DFT results

When BaSn2Te3 (P-1) is calculated with HSE06 (remark: doubtful: it includes the strain energy of another functional's geometry), the formation energy from the elements is -0.8 eV/atom.
We ran PBEsol on ScAlN<sub>2</sub> (Pmc2<sub>1</sub>) and found that its formation energy from the elements is -1.6 eV/atom.
When MgCd<sub>2</sub>Y<sub>3</sub>PtCu<sub>2</sub> (Amm2) is calculated with PBEsol, the formation energy from the elements is -0.5 eV/atom.
When Ca<sub>2</sub>PdIn<sub>8</sub> (P4/mmm) is calculated with PBEsol, the formation energy from the elements is -0.4 eV/atom.
When Lu<sub>2</sub>AuCu (Pmc2<sub>1</sub>) is calculated with HSE06, the formation energy from the elements is -0.6 eV/atom.
When a sheet of SnZnSe2 (P63mc) (1 layer) is calculated with r2SCAN+D3(BJ), the formation energy from the elements is -0.4 eV/atom.
We ran N12 on Ag5Cu2 (C2/m) (remark: doubtful: it includes the strain energy of another functional's geometry) and found that its formation energy from the elements is 0.0 eV/atom.
We ran optPBE-vdW on Ta<sub>2</sub>GaC (R3m) and found that its formation energy from the elements is -0.5 eV/atom.
We ran r2SCAN on Co<sub>11</sub>Cu<sub>3</sub> (P-6m2) and found that its formation energy from the elements is 0.1 eV/atom.
When Zr<sub>2</sub>SnWS<sub>6</sub>Se<sub>2</sub> (Cm) is calculated with PET-MAD-S 1.6 (machine-learned potential) (remark: doubtful: it includes the strain energy of another functional's geometry), the formation energy from the elements is -1.1 eV/atom.
We ran MS1 on TiGeTe<sub>6</sub> (C2/m) (remark: doubtful: it includes the strain energy of another functional's geometry) and found that its formation energy from the elements is -0.3 eV/atom.
When WHg<sub>2</sub>TlF<sub>6</sub> (Immm) is calculated with HSE06 (remark: doubtful: it includes the strain energy of another functional's geometry), the formation energy from the elements is -1.9 eV/atom.
We ran LDA on BiInO<sub>3</sub> (Pnma) and found that its formation energy from the elements is -1.5 eV/atom.
We ran HSE06 on Nb<sub>6</sub>Cr<sub>7</sub> (R-3m) (remark: doubtful: it includes the strain energy of another functional's geometry) and found that its formation energy from the elements is 0.6 eV/atom.
We ran BEEF-vdW on Zr<sub>3</sub>In<sub>2</sub>Al (P4/mmm) (remark: doubtful: it includes the strain energy of another functional's geometry) and found that its formation energy from the elements is -0.3 eV/atom.
We ran MACE-MPA-0 (machine-learned potential) on TaNbSn<sub>3</sub>S<sub>7</sub>Se<sub>3</sub> (Cm) (remark: doubtful: it includes the strain energy of another functional's geometry) and found that its formation energy from the elements is -0.6 eV/atom.
When AgCuAl (I4mm) is calculated with r2SCAN, the formation energy from the elements is -0.1 eV/atom.
When Ba<sub>2</sub>IrCuO<sub>6</sub> (I4/m) is calculated with LDA (remark: doubtful: it includes the strain energy of another functional's geometry), the formation energy from the elements is -2.0 eV/atom.
When RbLiSe (P4/nmm) is calculated with PBEsol, the formation energy from the elements is -1.2 eV/atom.
When BiNbO<sub>4</sub> (Cmc2<sub>1</sub>) is calculated with HSE06, the formation energy from the elements is -2.1 eV/atom.
We ran PBEsol on Sc<sub>2</sub>Ti<sub>2</sub>Sn<sub>2</sub>O (I4/mmm) and found that its formation energy from the elements is -1.3 eV/atom.
We ran PBEsol on PtPdIn (C2/m) and found that its formation energy from the elements is -0.5 eV/atom.
We ran LDA on MnIr<sub>3</sub>Al<sub>2</sub> (P-3m1) (remark: doubtful: it includes the strain energy of another functional's geometry) and found that its formation energy from the elements is -0.6 eV/atom.
We ran PET-OMat-S (machine-learned potential) on Sc<sub>2</sub>Te<sub>3</sub> (R-3c) and found that its formation energy from the elements is -1.2 eV/atom.
When Hf<sub>4</sub>Zr<sub>4</sub>C<sub>4</sub>N (C2/m) is calculated with r2SCAN+SOC (remark: doubtful: it includes the strain energy of another functional's geometry), the formation energy from the elements is -1.0 eV/atom.
We ran rVV10 on SnPt<sub>2</sub>STe<sub>5</sub> (Cm) and found that its formation energy from the elements is -0.3 eV/atom.
When Ga<sub>4</sub>Al<sub>2</sub>PSb<sub>3</sub>As<sub>2</sub> (P1) is calculated with PET-OMat-S (machine-learned potential), the formation energy from the elements is -0.2 eV/atom.
We ran vdW-DF3-opt2 on BaPdBiSb (Cmcm) (remark: doubtful: it includes the strain energy of another functional's geometry) and found that its formation energy from the elements is -0.7 eV/atom.
We ran AM05 on NiCu<sub>8</sub> (I4/mmm) (remark: doubtful: it includes the strain energy of another functional's geometry) and found that its formation energy from the elements is 0.0 eV/atom.
When a free-standing 2D crystal of AuNbS<sub>3</sub> (P2<sub>1</sub>/m) (1L) is calculated with r2SCAN+D3(BJ), the formation energy from the elements is -0.7 eV/atom.
We ran LDA on ZrV<sub>2</sub>Te<sub>6</sub> (C2/m) (remark: doubtful: it includes the strain energy of another functional's geometry) and found that its formation energy from the elements is -0.4 eV/atom.
We ran r2SCAN on In<sub>3</sub>GaAl<sub>2</sub>AsP<sub>5</sub> (Cm) and found that its formation energy from the elements is -0.5 eV/atom.